First-principles data

Within HSE06-D3(BJ)//r2SCAN+rVV10, the reaction O-H* + Ru(tmm)(CO)3 → O-Ru(CO)3(tmm·H)* (Ru(tmm)(CO)3 = tricarbonyl(trimethylenemethane)ruthenium) at a full inhibitor layer of 3-hexyne (bound by hexyne + H* → C6H11*; 2.8 per nm²), less one molecule per cell, on Cu2O(100) with 5.6 bridging OH/nm² (model of native copper oxide) (surface cell area 1.43 nm²) (remark: not checked against measurements) is found to have a transition-state energy relative to the separated reactants of 1.00 eV, a surface reaction barrier starting from the adsorbed state of 1.90 eV, a transition-state energy difference between the inhibited and uninhibited surfaces (inhibited − uninhibited, each at its best site) of 0.69 eV and an energy of the adsorbed products relative to the separated reactants of 0.54 eV.